Simulation summary

formula & space group & system & method & remark & relative change in the (0001) interplanar spacing [%] \\
\hline
CsTlTaCl$_{6}$ & P3m1 & -3% biaxial strain parallel to (0001) & r2SCAN & - & 1.775 \\
AlGa$_{3}$O$_{6}$ & R3 & +3% biaxial strain parallel to (0001) & r2SCAN & - & -1.940 \\
W$_{2}$TiMoS$_{8}$ & P3m1 & -1.6% biaxial strain parallel to (0001) & r2SCAN+rVV10 & - & 0.693 \\
TiCo$_{7}$ & P$\bar{6}$m2 & -0.75% biaxial strain parallel to (0001) & PBEsol & doubtful & 0.463 \\